Computed values

HSE06 gives the Al(Ge)–v(O) pair in α-quartz germania (charge 0, spin 1/2, about C1 symmetry, nucleus: O with 2 Ge at 1.74 to 1.76 Å, 1.76 Å from the atom with the most spin) an oxygen-17 hyperfine interaction tensor eigenvalue closest to zero of -67.2 MHz, a ¹⁷O principal hyperfine coupling constant (middle by magnitude) of -67.7 MHz, a ¹⁷O A-tensor eigenvalue of largest magnitude of -104 MHz and a core-polarisation term of the isotropic ¹⁷O HFCC of 8.21 MHz. r2SCAN ΔSCF gives an added B atom (bonded to 2 Al at 2.12 Å, 3 Ti at 2.23 to 2.41 Å and 1 Hf at 2.58 Å; 0.6 Å outside the electrode's outer plane) at interstitial B (0.6 Å outside the electrode's outer plane) in a stack of Ti₃AlC(001)/monoclinic HfO₂(001)/Ti₃AlC(001) (remark: atoms' shifts narrowly missed their lab check; one small model of the interface; the stack's own moments are left out; the oxide's binding energies are probably too high) a Fermi-level-referenced B 1s binding energy (calibrated with one measured line) of 186.70 eV.